When a (10-11)-oriented Al5 Ba5 Cd1 surface (P-6m2) is calculated with r2SCAN, the γ_surf is 0.60 J/m^2.
When Hf2 N4 Th1 (Cmcm) is calculated with r2SCAN+rVV10, the bulk modulus B_0 is 227 GPa.
We ran r2SCAN on a (100)-oriented Al3 Co7 surface (C2/m) and found that its vacuum work function is 4.40 eV.
We ran r2SCAN on Ba3Hg4Pb7 (C2/m) and found that its r2SCAN plasma frequency is 2.51 eV, its r2SCAN resistivity of a square wire of width 8 nm at 300 K is 170.7 μΩ·cm, its phonon contribution to the resistivity at 77 K (Ziman formula, r2SCAN meta-GGA) is 39.02 μΩ·cm, its electron momentum relaxation time at 300 K (Drude model) is 4.84 fs, its phonon-limited (1/ρ)(dρ/dT) at T = 300 K from r2SCAN is 0.336 % per K and its ratio of the largest to the smallest principal resistivity calculated with r2SCAN is 1.56.